Computed values

r²SCAN+rVV10 gives the reaction N-H* + Ti(NMe2)4 → N-Ti(NMe2)3* + HNMe2 (first ligand exchange) on NH2/H-terminated Si(100)-(2×1) (one of each per dimer, all NH2 on the same side of the dimer row) (1.18 nm² surface cell) a final length of the Ti-N bond formed in the reaction of 1.96 Å.